Computed values

compound; case; method; remark; film-center polar displacement along the bulk polar direction divided by the bulk polar displacement [%]; modulus of the in-plane polar displacement u_IP (cations relative to anions, slab centre) [angstrom]; u_cation − u_anion at the slab center, projected on the normal pointing to the positive face [angstrom]
polar o-HfO2 (011) (bulk Pmn2_1, free-standing slab, 5 cation layers); orientation given for a 3.4 × 5.1 × 3.8 Å bulk cell, each surface with 2 NH in place of 2 O per 43 Å²; r2SCAN+rVV10; "not checked against measurements; it may have no barrier to the lower form; only metastable"; 37; 0.136; 0.071